tetragonal BeAg2TiS4 [I-42m], -2% uniaxial strain along [100] / PBEsol+DMFT / maximum long-time d-shell magnetic moment in the paramagnetic phase 0.028 μB / max. d-shell μ_inst 1.468 μB
IrPdSi [F-43m] / PBEsol+DMFT (remark: doubtful: differences from other cells or methods may come from unequal k-meshes, smearings or other settings) / maximum long-time d-shell magnetic moment in the paramagnetic phase 0.014 μB / max. d-shell μ_inst 0.785 μB / quasiparticle mass renormalization 1.010
LiTiRhSi [F-43m] / PBEsol+DMFT / maximum long-time d-shell magnetic moment in the paramagnetic phase 0.066 μB / max. d-shell μ_inst 1.607 μB
tetragonal V2Ir3In [P4/mmm] / PBEsol+DMFT / maximum long-time d-shell magnetic moment in the paramagnetic phase 0.358 μB / max. d-shell μ_inst 1.857 μB / quasiparticle mass renormalization 1.277
CrMn2Ni [P4/mmm], +0.75% uniaxial strain along [100] / PBEsol+DMFT / maximum long-time d-shell magnetic moment in the paramagnetic phase 3.435 μB / max. d-shell μ_inst 3.621 μB
1T-VS2, +3.38% shear strain between [11-20] and [0001] / PBEsol+DMFT / maximum long-time d-shell magnetic moment in the paramagnetic phase 0.452 μB / max. d-shell μ_inst 1.836 μB / quasiparticle mass renormalization 1.439
monoclinic CoAl7 [P2/m], on the lattice of AgAl7 / PBEsol+DMFT / maximum long-time d-shell magnetic moment in the paramagnetic phase 0.266 μB / max. d-shell μ_inst 1.424 μB / quasiparticle mass renormalization 1.204
body-centered cubic V, -1.5% uniaxial strain along [111] / PBEsol+DMFT / maximum long-time d-shell magnetic moment in the paramagnetic phase 0.345 μB / max. d-shell μ_inst 1.928 μB / quasiparticle mass renormalization 1.352